Computed values

crystal & theory & distance to the closest Ta atom at the transition state for the easiest surface hop [Å] & Δz from the clean surface's topmost atom, at the saddle point of the hop with the lowest activation energy [Å] & Bader charge at the transition state for the most favourable hop [e] & size of the adatom's Hirshfeld spin moment at the activated state of the easiest hop [μB] \\
\hline
individual Sb atom on the (110) surface of Ta & r²SCAN+rVV10 & 2.75 & 2.22 & -0.65 & 0.00 \\